Computed values

Calculations on C15 Ru₂Th (biaxial ε∥ = +2%, (001) plane) with GGA-PBEsol yield an energy difference ΔE with respect to the unstrained lattice of 1.382 meV/atom and an average in-plane normal stress (+ tensile, − compressive) of 0.905 GPa.

Calculations on ZrHf₃Se₈ (Amm2) (biaxial ε∥ = -1%, (001) plane) with GGA-PBEsol yield an energy difference ΔE with respect to the unstrained lattice of 3.048 meV/atom and an average in-plane normal stress (+ tensile, − compressive) of -2.112 GPa.

With DFT-LDA, we obtain for gallium orthophosphate (I-4) (uniaxial strain ∥ [110]: +2.4%) an energy difference ΔE with respect to the unstrained lattice of 0.657 meV/atom and a uniaxial stress (tension positive) of 0.659 GPa.

With PET-OMat-S (machine-learned potential), we obtain for paramelaconite (Cu₄O₃) (-4.5% (001) biaxial strain, out-of-plane dimension fixed) an energy difference ΔE with respect to the unstrained lattice of 38.58 meV/atom and an average in-plane normal stress (+ tensile, − compressive) of -12.41 GPa.

Calculations on AlCuPt₂ (P4/mmm) (uniaxial strain ∥ [110]: -1.5%) with EAM (force field) (remark: doubtful: it relaxed to a cell whose proportions differ from the given one's by over 8%) yield an energy difference ΔE with respect to the unstrained lattice of 1.816 meV/atom and a uniaxial stress (tension positive) of -2.784 GPa.

With PET-OMat-S (machine-learned potential), we obtain for Sn₄In₂CuAu (P-3m1) (biaxial ε∥ = -0.8%, (10-10) plane) an energy difference ΔE with respect to the unstrained lattice of 0.395 meV/atom and an average in-plane normal stress (+ tensile, − compressive) of -0.262 GPa.

With GFN1-xTB (tight binding), we obtain for a free-standing 2D crystal of SnTi₃Se₈ (+2% equibiaxial in-plane strain) an energy difference ΔE with respect to the unstrained lattice of 4.073 meV/atom and an avg. in-plane σ2D (tension > 0) of 0.904 N/m.

With GGA-PBEsol, we obtain for TaLaBa₂O₆ (C2/m) (biaxial ε∥ = +2%, (001) plane) an energy difference ΔE with respect to the unstrained lattice of 6.635 meV/atom and an average in-plane normal stress (+ tensile, − compressive) of 3.381 GPa.

With GGA-PBE, we obtain for K₃CO₃F (R-3c) (biaxial ε∥ = +1%, (10-10) plane) an energy difference ΔE with respect to the unstrained lattice of 0.408 meV/atom and an average in-plane normal stress (+ tensile, − compressive) of 0.443 GPa.

Calculations on Cu3Au-type Pt₃Ti (+1% (110) biaxial strain, out-of-plane dimension fixed) with PET-OMat-S (machine-learned potential) yield an energy difference ΔE with respect to the unstrained lattice of 4.955 meV/atom and an average in-plane normal stress (+ tensile, − compressive) of 5.014 GPa.

Calculations on AlInP₂ (P-4m2) (biaxial ε∥ = +1.6%, (001) plane) with GFN1-xTB (tight binding) yield an energy difference ΔE with respect to the unstrained lattice of 3.118 meV/atom and an average in-plane normal stress (+ tensile, − compressive) of 1.289 GPa.

Calculations on SnTaBa₂O₆ (P4/mmm) (biaxial ε∥ = +3.6%, (001) plane) with SevenNet-l3i5 (machine-learned potential) yield an energy difference ΔE with respect to the unstrained lattice of 30.76 meV/atom and an average in-plane normal stress (+ tensile, − compressive) of 8.658 GPa.

With SevenNet-l3i5 (machine-learned potential), we obtain for a free-standing 2D crystal of VSeTe (uniaxial strain of +3% in the sheet plane, transverse to the shortest primitive vector) an energy difference ΔE with respect to the unstrained lattice of 4.681 meV/atom and a uniaxial stress (tension positive) of 1.453 N/m.

With rev-vdW-DF2, we obtain for Ge₂Al₂Te₅ (P-3m1) (biaxial ε∥ = -2.4%, (0001) plane) an energy difference ΔE with respect to the unstrained lattice of 9.939 meV/atom and an average in-plane normal stress (+ tensile, − compressive) of -2.481 GPa.

With MACE-MPA-0 (machine-learned potential), we obtain for PdPtTi₂Si₄ (Pm) (-3.6% (100) biaxial strain, out-of-plane dimension fixed) (remark: doubtful: it relaxed to a cell whose proportions differ from the given one's by over 8%) an energy difference ΔE with respect to the unstrained lattice of 27.77 meV/atom and an average in-plane normal stress (+ tensile, − compressive) of -8.432 GPa.

Calculations on Ag2CuSn (P21/m) (+2.4% biaxial strain in the (001) plane, other dimensions held) with GGA-PBE (remark: doubtful) yield an energy difference ΔE with respect to the unstrained lattice of 10.46 meV/atom.

With PET-OMat-S (machine-learned potential), we obtain for NbTaK₂O₆ (P4/mmm) (uniaxial strain ∥ [001]: +2.4%) an energy difference ΔE with respect to the unstrained lattice of 7.859 meV/atom and a uniaxial stress (tension positive) of 7.694 GPa.

With GFN1-xTB (tight binding), we obtain for In3Ga2P5 (R3m) (+0.75% uniaxial strain along [11-20]) an energy difference ΔE with respect to the unstrained lattice of 0.324 meV/atom and a uniaxial stress (tension positive) of 0.606 GPa.

With MACE-MPA-0 (machine-learned potential), we obtain for CaLa2TiO6 (P21/c) (+0.75% uniaxial strain along [010]) an energy difference ΔE with respect to the unstrained lattice of 0.361 meV/atom and a uniaxial stress (tension positive) of 1.120 GPa.

Calculations on LaCeSb₂Te₂ (P4mm) (uniaxial strain ∥ [100]: -1%) with PET-OMat-S (machine-learned potential) yield an energy difference ΔE with respect to the unstrained lattice of 0.636 meV/atom and a uniaxial stress (tension positive) of -0.688 GPa.

With MACE-MPA-0 (machine-learned potential), we obtain for Co₄NbTa (P-3m1) (biaxial ε∥ = +2%, (0001) plane) an energy difference ΔE with respect to the unstrained lattice of 9.698 meV/atom and an average in-plane normal stress (+ tensile, − compressive) of 5.977 GPa.

Calculations on Sn₈AuNi (C222) (biaxial ε∥ = +3%, (001) plane) with GGA-PBEsol (remark: doubtful) yield an energy difference ΔE with respect to the unstrained lattice of 15.15 meV/atom.

Calculations on GeSi₃O₈ (P2/m) (uniaxial strain ∥ [100]: -1.2%) with PET-OMat-S (machine-learned potential) yield an energy difference ΔE with respect to the unstrained lattice of 1.064 meV/atom and a uniaxial stress (tension positive) of -3.444 GPa.

With PET-OMat-S (machine-learned potential), we obtain for TaW5N6 (Pm) (-0.8% biaxial strain in the (001) plane) an energy difference ΔE with respect to the unstrained lattice of 2.286 meV/atom and an average in-plane normal stress (+ tensile, − compressive) of -4.449 GPa.